crystal  case  theory  remark  molecular adsorption energy (negative if bound) [eV]
amorphous SiO2 with 4.1 OH per nm²  bis(cyclopentadienyl)cobalt adsorbed on a full inhibitor layer of (dimethylamino)trimethylsilane (bound by SiMe3(NMe2) + H* → SiC3H9* + C2H7N; 2.8 per nm²), less one molecule per cell,, 1.45 nm² cell  rev-vdW-DF2//r²SCAN+rVV10  not checked against measurements; one patch of a glass that a learned potential made; the slab has a lower form  -0.68
clean tungsten (110) surface  (cyclopentadienyl)tris(dimethylamido)hafnium adsorbed on a full inhibitor layer of bis(dimethylamino)dimethylsilane (bound by SiMe2(NMe2)2 → SiC4H12N* + C2H6N*; 1.3 per nm²), less one molecule per cell,, 1.48 nm² of surface per supercell  rev-vdW-DF2//r²SCAN+rVV10  not checked against measurements  -1.80
clean ruthenium (0001) surface  dichlorobis(cyclopentadienyl)hafnium adsorbed on a full inhibitor layer of butanethiol (bound by BuSH → C4H9S* + ½ H2; 5.7 per nm²), 1.57 nm² of surface per supercell  optB88-vdW//r²SCAN+rVV10  not checked against measurements  -0.71
amorphous Si3N4 with surface densities of 4.3 NH2 and 4.3 NH per nm²  tetrakis(dimethylamido)hafnium adsorbed on a full inhibitor layer of acetic acid (bound by AcOH + NH2* → C2H3O2* + NH3; 4.3 per nm²), less one molecule per cell,, 1.16 nm² of surface per supercell  r²SCAN+rVV10  not checked against measurements; one patch of a glass that a learned potential made; the slab has a lower form  -1.15